Calculated properties

Within HISS, CaCdSi [P63/mmc] is found to have a single-crystal elastic constant C44 of 33.92 GPa, a VRH Poisson's ratio of 0.204, a v_L (polycrystal) of 4.896 km/s, a transverse acoustic velocity v_T in polycrystalline form of 2.987 km/s and an elastic Debye temperature θ_D of 341.7 K.